Simulation summary

AgAu$_{5}$, (110)-oriented film, ~8 Å slab cut parallel to {210} of the cubic parent structure, with Ni occupying the outermost Au sites; DFT (PBEsol) (remark: doubtful); near-Fermi-level density of states (DOS, window half-width ≈ 0.2 eV) 0.905 states/eV per atom; degree of spin polarisation around E$_{F}$ -57.98 %
InGaSe2 (R3m); PBE+D3(BJ); length of lattice vector a 3.901 Å; cell length c 24.35 Å; mass density 5.316 g cm⁻³; ⟨d$_{NN}$⟩ 2.573 Å; mean interlayer spacing ⟨d⟩ 8.116 Å
Sb$_{2}$Te$_{3}$ (diantimony tritelluride) (Pnma, #62), nanosheet, thickness 1 layer; PBE+D3(BJ); heat of formation 0.04 eV atom⁻¹
WNbSe$_{3}$Te (P3m1, #156), P replacing Se (site 2 of 3), 1 out of 12; PBE+D3(BJ); length of lattice vector a 3.382 Å; cell length c 13.01 Å; average distance from the dopant site to its 3 nearest neighbors 2.420 Å; per-atom volume change ΔV/V$_{0}$ -0.554 %
2H-tungsten(IV) telluride; PBE+SOC; hole effective mass (harmonic mean over directions) 0.397 m_0
c-elemental silicon (111), H-terminated 15.8 Å slab; HSEsol; calculated bandgap 1.48 eV; vs experiment: bulk Si (cubic, Fd-3m): band gap = 1.12 eV (298 K)
ordered CdSe$_{0.5}$Te$_{0.5}$ (R3m, #160), N replacing Se, 14.3% N substitution; PBE+D3(BJ); calculated occupied-unoccupied gap 0.000 eV
TlLi$_{3}$TeSe$_{2}$ (P4/mmm, #123); PET-MAD-S 1.6 (machine-learned potential); modulus of rigidity (Hill average) 17.72 GPa; modulus of elasticity (Hill average) 45.16 GPa; highest Γ-point phonon frequency of the simulation cell 318.8 1/cm; isotropic Poisson ratio (VRH) 0.274; polycrystalline P-wave velocity 3.541 km s⁻¹; polycrystalline transverse sound velocity 1.975 km s⁻¹
rutile tin(IV) oxide (110) (P4$_{2}$/mnm, #136), 13.5 Å slab; RPBE; calculated direct gap E$_{g}$,dir 0.991 eV; vs experiment: bulk SnO2 (rutile, P42/mnm): band gap = 3.54 eV (298 K, direct)
Sn2PtS3Se3 (Cm), sheet, 1 layer; r2SCAN+rVV10; conduction-band effective mass 0.99 m_0
ordered Sn$_{0.5}$Ge$_{0.25}$Si$_{0.25}$ (P3m1, #156), In replacing Sn (next to 1 Si and 3 Sn), 25% In substitution; DFT (r2SCAN); length of lattice vector a 4.184 Å; cell length c 14.55 Å; average distance from the dopant site to its 4 nearest neighbors 2.770 Å; per-atom volume change ΔV/V$_{0}$ -1.354 %
CsCl-type ruthenium monosilicide (110) (Pm$\bar{3}$m, #221), 10.4 Å slab; DFT (PBE); ⟨d$_{NN}$⟩ 2.493 Å; separation of the film's two opposite outermost atomic planes 8.365 Å; shortest nearest-neighbor distance 2.446 Å
Sn2GeSiO8 (C2), neutral Ge-on-Sn antisite, 24-atom cell; HSE06@PBE; calculated width of the largest electronic gap close to E$_{F}$ 4.640 eV; calculated occupied-unoccupied gap 4.640 eV
GaAlSc$_{4}$N$_{6}$ (C2/m, #12); DFT (r2SCAN); length of lattice vector a 5.431 Å; cell length b 9.218 Å; cell length c 5.430 Å; mass density 4.707 g cm⁻³; ⟨d$_{NN}$⟩ 2.140 Å; β angle of the conventional unit cell 110.6 degrees
Al2CS (P3m1), Si substituting for Al (4-fold site), 1 in 18; PET-OMat-S+D3(BJ) (machine-learned potential); substitutional energy 1.48 eV
Zr$_{4}$H$_{7}$O (P$\bar{4}$3m, #215), Sc replacing Zr, 1 out of 8; PET-OMat-S (machine-learned potential); substitutional energy -0.54 eV
TiSi (Cmmm), (100) surface, 5.5 Å film; DFT (PBE); surface energy σ 1.61 J/m2
Cu2ClBr (Pmc21); SevenNet-0 (machine-learned potential); bulk modulus K 57 GPa
InGaMgO4 (R3m), (11-20) surface, 5.0 Å film; DFT (PBEsol); calculated bandgap 1.60 eV
rock-salt scandium(III) nitride (Fm$\bar{3}$m, #225), neutral Sc vacancy defect, 32-site supercell, μ_N at the N-rich limit; SevenNet-0 (machine-learned potential); defect formation energy 3.97 eV
SrKCO$_{3}$F (11$\bar{2}$0) (P$\bar{6}$m2, #187), 5.2 Å slab; DFT (r2SCAN); ionization energy 5.50 eV
AlIn$_{2}$PSb$_{2}$ (010) (Imm2, #44), 8.8 Å slab; MACE-MPA-0 (machine-learned potential); surface energy σ 0.45 J/m2
FeCo, (010)-oriented film, ~8 Å slab cut parallel to {110} of the cubic parent structure, with Al occupying the outermost Fe sites; DFT (PBEsol); E$_{vac}$ − E$_{F}$ 4.77 eV
NbTiS$_{4}$ (Cmmm, #65), P replacing S (next to 2 Nb and 1 Ti), 1 out of 16; DFT (PBEsol); substitutional energy 1.40 eV